Compound  Method  Transverse speed of sound in a polycrystal [km/s]  Elastic Debye temperature [K]  experiment
cubic perovskite TiSrO3  DFT-PBEsol  4.773  691.4  transverse speed of sound 4.77 km/s (perovskite, isotropic aggregate value), Debye temperature 689.6 K (perovskite, cubic, 298 K, from elastic constants, Hill average of single-crystal constants, ultrasonic pulse)